Computed values

| formula | space group | theory | heat of formation [eV/atom] |
|---|---|---|---|
| titanium chromium oxide (TiCr2O6) | P4_2/mnm | PBE+U | -2.48 |
| Zr3ZnN | Cmcm | DFT-PBE | -0.92 |
| copper cadmium selenide (CuCdSe2) | R3m | PET-OMat-S (machine-learned potential) | -0.30 |
| AlGa5As5Sb | P3m1 | optB88-vdW | -0.32 |